Simulation summary

G0W0@ωB97X-D3(BJ)//ωB97X-D3(BJ) gives gaseous Cu(Me-amd)2 (name: bis(N,N'-dimethylacetamidinato)copper) (remark: not checked against measurements) an electron binding energy of occupied level 37, numbered downward from the highest with degenerate levels taken together of 22.6 eV, an electron binding energy of occupied level 38, numbered downward from the highest with degenerate levels taken together of 23.5 eV, an electron binding energy of occupied level 39, numbered downward from the highest with degenerate levels taken together of 26.0 eV and an electron binding energy of occupied level 40, numbered downward from the highest with degenerate levels taken together of 28.6 eV.